Simulation summary

SrAg<sub>6</sub>In<sub>4</sub> in P3, substitutional germanium impurity at the indium site (11-fold site), sublattice concentration 1/12 by AM05 (remark: doubtful: it includes the strain energy of another functional's geometry) => substitution energy 0.3 eV
Ta<sub>3</sub>Sn in Pm-3n, substitutional lutetium impurity at the tin site, sublattice concentration 1/8 by HSE => substitution energy 2.1 eV
ZrMo<sub>3</sub>S<sub>5</sub>Te<sub>3</sub> in P3m1, substitutional selenium impurity at the sulfur site (site 4 of 5), sublattice concentration 1/20 by rVV10 => substitution energy 0.7 eV
SnGe<sub>6</sub> in Imm2, substitutional arsenic impurity at the germanium site (site 2 of 7), sublattice concentration 1/24 by r²SCAN+rVV10 (remark: doubtful: it includes the strain energy of another functional's geometry) => substitution energy 0.6 eV
MgZn<sub>2</sub>O<sub>3</sub> in P3m1, substitutional lithium impurity at the zinc site (site 4 of 4), sublattice concentration 1/16 by GGA-PBEsol => substitution energy 0.6 eV
theta-MnN in I4/mmm, Co substituting for Mn, 1 in 16 by SevenNet-l3i5 (machine-learned potential) (remark: doubtful) => substitution energy 1.3 eV
Zn<sub>4</sub>SSe<sub>3</sub> in P-4m2, substitutional cadmium impurity at the zinc site (next to 4 Se), sublattice concentration 1/16 by GGA-PBEsol => substitution energy 0.4 eV
GeSi<sub>12</sub>C in R3m, substitutional indium impurity at the germanium site, sublattice concentration 1/4 by r²SCAN+SOC (remark: doubtful: it includes the strain energy of another functional's geometry) => substitution energy 1.5 eV
SrLa<sub>2</sub>O<sub>4</sub> in Fd-3m, substitutional hafnium impurity at the lanthanum site, sublattice concentration 1/8 by SevenNet-l3i5 (machine-learned potential) => substitution energy 0.1 eV
2H-YCuO<sub>2</sub> in P6<sub>3</sub>/mmc, substitutional arsenic impurity at the oxygen site, sublattice concentration 1/16 by HSE (remark: doubtful: it includes the strain energy of another functional's geometry) => substitution energy 6.1 eV
RbScSe2O6 in P63mc, S substituting for O (4-fold site), 1 in 24 by r²SCAN => substitution energy 2.7 eV
wurtzite-stannite copper zinc germanium sulfide, Zn-site Ir (Ir_Zn), 1 out of 4 by GGA-PBEsol => substitution energy 2.9 eV
Ta3Al2C in P4132, Be substituting for Al, 1 in 8 by PET-MAD-S 1.6 (machine-learned potential) => substitution energy 0.6 eV
CuMoO<sub>4</sub>-III, substitutional lithium impurity at the molybdenum site, sublattice concentration 1/4 by r²SCAN (remark: not the ground state) => substitution energy 8.3 eV
ScTe in P63/mmc, Pb substituting for Sc, 1 in 16 by HSE => substitution energy 2.6 eV
Zr2VAl3 in R-3m, Si substituting for Al, 1 in 12 by MACE-MPA-0 (machine-learned potential) => substitution energy -0.5 eV
Zr2AuAl2 in P4/mbm, Pt substituting for Au, 1 in 8 by SevenNet-0 (machine-learned potential) => substitution energy -0.9 eV
Zn<sub>2</sub>SiO<sub>4</sub>-II, substitutional molybdenum impurity at the zinc site, sublattice concentration 1/16 by r²SCAN => substitution energy 3.6 eV
cubic Pt<sub>3</sub>Al, substitutional lead impurity at the aluminum site, sublattice concentration 1/8 by HSE => substitution energy 2.5 eV
Sr<sub>2</sub>ZnTe<sub>2</sub>F<sub>2</sub> in P-4m2, substitutional cobalt impurity at the zinc site, sublattice concentration 1/4 by HSE (remark: doubtful: it includes the strain energy of another functional's geometry) => substitution energy 0.3 eV
CoIn5 in I4/mcm, Ni substituting for Co, 1 in 4 by DFT-LDA (remark: doubtful: it includes the strain energy of another functional's geometry) => substitution energy -0.5 eV
Au<sub>3</sub>Ag in I4/mmm, substitutional indium impurity at the gold site (site 1 of 2), sublattice concentration 1/24 by r²SCAN => substitution energy -0.4 eV
Hf<sub>2</sub>AsP in R3m, substitutional scandium impurity at the hafnium site (site 2 of 2), sublattice concentration 1/26 by PET-OMat-S (machine-learned potential) => substitution energy -0.4 eV
Ga<sub>2</sub>Al<sub>3</sub> in R-3m, substitutional zinc impurity at the aluminum site (next to 6 Al and 6 Ga), sublattice concentration 1/21 by PET-OMat-S (machine-learned potential) => substitution energy 0.1 eV
NaBi<sub>2</sub>TaO<sub>6</sub> in R3, substitutional zirconium impurity at the tantalum site, sublattice concentration 1/4 by GGA-PBEsol => substitution energy 0.6 eV
In<sub>5</sub>Ga<sub>3</sub>As<sub>8</sub> in Pmm2, substitutional phosphorus impurity at the arsenic site (site 1 of 6), sublattice concentration 1/16 by SevenNet-0 (machine-learned potential) => substitution energy 0.0 eV
AgCu<sub>3</sub>Al<sub>12</sub> in Fmmm, substitutional lithium impurity at the copper site (next to 4 Ag and 8 Al), sublattice concentration 1/6 by PET-OMAD-S (machine-learned potential) => substitution energy -0.2 eV
Mg<sub>8</sub>Ag<sub>2</sub>In in Imm2, substitutional tin impurity at the indium site, sublattice concentration 1/4 by optB88-vdW (remark: doubtful: it includes the strain energy of another functional's geometry) => substitution energy -0.2 eV
beta-InSe, substitutional tellurium impurity at the selenium site, sublattice concentration 1/16 by optB86b-vdW (remark: doubtful: it includes the strain energy of another functional's geometry) => substitution energy 0.5 eV
BaSe<sub>2</sub>S in P-42<sub>1</sub>m, substitutional potassium impurity at the barium site, sublattice concentration 1/8 by HSE (remark: doubtful: it includes the strain energy of another functional's geometry) => substitution energy 3.4 eV
Rh<sub>5</sub>PdSe<sub>8</sub> in F222, substitutional tellurium impurity at the selenium site (next to 1 Pd and 3 Rh), sublattice concentration 1/16 by GGA-PBEsol => substitution energy 0.2 eV
LuScS<sub>2</sub>Br<sub>2</sub>, substitutional tellurium impurity at the bromine site (next to 2 Lu) in a sheet, sublattice concentration 1/12 by SevenNet-0 (machine-learned potential) => substitution energy 2.2 eV